With DFT-PBEsol, we obtain for K2AuLiS2 [C2/m] a me* of 0.60 mₑ.
With DFT (LDA), we obtain for InGa3Al4As8 [R3m] a me* of 0.05 mₑ.
With DFT (LDA), we obtain for Sc₂BiSbO₈ [Cmmm] a me* of 0.30 mₑ.
With DFT-r2SCAN, we obtain for Zn₂GeSiSb₄ [I-4] a me* of 0.14 mₑ.
Calculations on Tl₂GeCl₅Br [I4mm] with DFT-r2SCAN yield a me* of 0.46 mₑ.
With r2SCAN+rVV10, we obtain for KLi₂VO₄ [I-42m] a me* of 4.34 mₑ.
With TASK, we obtain for BeCdSn₂P₄ [I-4] a me* of 0.27 mₑ.
Calculations on BeAg2GeS4 [I-42m] with DFT-r2SCAN yield a me* of 0.24 mₑ.